CrS2 in #164 was studied in r²SCAN+rVV10, where its E_exf equals 31.3 meV Å⁻², its E_exf equals 101 meV atom⁻¹, its monolayer DOS at E_F equals 0.71 per eV per atom, its Φ_monolayer equals 6.44 eV and its net moment μ_net of the free-standing layer equals 2.1 μB per formula unit.

Within PBE0, V_Hf–Ta_Hf in ordered Hf0.5Zr0.5O2 in #7 (ordered alloy) (remark: the host may rearrange around Ta_Hf–v_Hf(+1); the host may rearrange around Ta_Hf–v_Hf(0)) is found to have a transition level ε(+/0) measured from the VBM of 1.85 eV.